Na<sub>2</sub>GeN<sub>2</sub> (space group I4/mmm, #139) by DFT (PBEsol) => computed minimum direct band gap 0.603 eV
Cs<sub>2</sub>NaInCl<sub>4</sub> (space group P2/m, #10) by r2SCANh => computed minimum direct band gap 3.950 eV